We ran r²SCAN on HSE06 geometries on the P_Si-v_N associate in β-silicon nitride (charge +1, spin 1/2, on the N site with 3 Si at a mean 1.74 Å, about C1 symmetry, nucleus: N with 1 P at 1.68 Å and 2 Si at 1.75 to 1.77 Å, 1.68 Å from the atom with the most spin) (remark: this charge is never the stable one) and found that its quadrupole coupling eQVzz/h of ¹⁴N is -2.99 MHz and its net spin on the atom (in its Voronoi cell) is 0.044 electrons.